First-principles data

W2MoS3Se3 (Cm), -1.5% biaxial strain in the (001) plane / optB88-vdW / calculated band gap: 1.03 eV
Sn2GeSiO8 (I-4), +1.6% (110) biaxial strain / revTPSS / mean electron mass: 0.20 m_e
WMoN2 (Pmm2), -2% biaxial strain in the (010) plane / DFT (PBE) / density of states within about 0.2 eV of the Fermi level: 0.517 states/eV per atom / mean Fermi velocity: 5.530 10⁵ m/s / energy relative to the unstrained cell: 18.14 meV/atom / mean in-plane stress, positive in tension: -14.14 GPa
VCrCl6, sheet / DFT (PBEsol) / work function: 5.79 eV